First-principles data

Crystal & Space group & System & Theory & Remark & ⁴⁵Sc quadrupolar coupling constant CQ [MHz] \\
\hline
monoclinic HfO2 & P21/c & Sc on Hf's site next to Sn on Hf's site, charge 0, spin 1/2, about C1 symmetry, nucleus: Sc with 7 O at 2.05 to 2.34 Å, part of the defect, 2.19 Å from the atom with the most spin & PBEsol on HSE06 geometries & not checked against measurements & -13.8 \\